Computed values

When an O atom (bonded to 3 Ga; 3.18 Å from the defect) at interstitial H (charge +1; as a hydroxyl; nearest metals Ga at 2.4 Å, Zn at 2.5 Å, Ga at 3.0 Å, Ga at 3.1 Å and Ga at 3.2 Å) in a-GaZnO (Ga:Zn = 5:1) is calculated with r2SCAN (remark: not checked against measurements; a learned potential made the glass; without the cell's charged background, about 0.2 eV higher per unit of positive charge; with the core hole its sign may differ), the O 1s binding energy shift without final-state effects, relative to the O average in the defect-free film is 0.07 eV and the initial-state O 1s core-level binding energy shift relative to the same atom in the defect-free structure is 0.14 eV. We ran r2SCAN on an O atom (bonded to 3 In and 1 Zn; 3.24 Å from the defect) at an O vacancy (charge +2; the missing O was bonded to 3 In; nearest metals In at 1.9 Å, In at 2.2 Å, In at 2.5 Å, In at 3.0 Å and In at 3.2 Å) in a-InZnO (In:Zn = 2:1) (remark: not checked against measurements; a learned potential made the glass; without the cell's charged background, about 0.2 eV higher per unit of positive charge; with the core hole its sign may differ) and found that its O 1s binding energy shift without final-state effects, relative to the O average in the defect-free film is 0.04 eV and its initial-state O 1s core-level binding energy shift relative to the same atom in the defect-free structure is 0.04 eV. When an O atom (neighbours Ga at 1.86 Å (which has 5 O), Ga at 1.92 Å (3 O), In at 2.21 Å (6 O); 2.36 Å from the defect) at an O vacancy with one H 2.9 Å away (charge -1; as H on metal; the missing O was bonded to 1 In and 2 Ga; the metals nearest to the vacant site are Ga at 1.4 Å, Ga at 1.6 Å, In at 2.2 Å, Ga at 2.8 Å and Ga at 3.5 Å) in amorphous 2:3:1 indium-gallium-zinc oxide is calculated with r2SCAN (remark: not checked against measurements; a learned potential made the glass; metals trap two of the electrons, and in HSE06 such forms are almost never as stable as charge +1; without the cell's charged background, about 0.2 eV higher per unit of positive charge; with the core hole its sign may differ), the O 1s binding energy shift without final-state effects, relative to the O average in the defect-free film is -0.57 eV and the initial-state O 1s core-level binding energy shift relative to the same atom in the defect-free structure is -0.64 eV. We ran r2SCAN on an O atom (bonded to 2 In and 2 Ga; 3.41 Å from the defect) at an O vacancy (charge +2; the missing O was bonded to 1 In and 2 Ga; nearest metals Ga at 2.1 Å, Ga at 2.4 Å, Ga at 2.8 Å, In at 3.2 Å and Ga at 3.4 Å) in a-InGaO (In:Ga = 1:2) (remark: not checked against measurements; a learned potential made the glass; includes a lasting rearrangement of the glass; without the cell's charged background, about 0.2 eV higher per unit of positive charge; with the core hole its sign may differ) and found that its O 1s binding energy shift without final-state effects, relative to the O average in the defect-free film is 0.44 eV and its initial-state O 1s core-level binding energy shift relative to the same atom in the defect-free structure is 0.04 eV.